According to r2SCAN, tetragonal CaNi2Zn4 (I4/mmm) has a σ_abs/V for a small spherical nanoparticle in water at λ = 400–700 nm of 18 μm²/μm³ and a σ_abs/V for a small spherical nanoparticle in water at λ = 700–1350 nm of 6.2 μm²/μm³.